First-principles data

PET-OMat-S (machine-learned potential) run on Cu2 Sb1 Zr1 (P63/mmc) (remark: doubtful: the cell is unstable against strain in DFT) finished: C11 = 69.19 GPa, C12 = 185.6 GPa, C13 = 77.58 GPa, C33 = 133.6 GPa, C44 = 24.23 GPa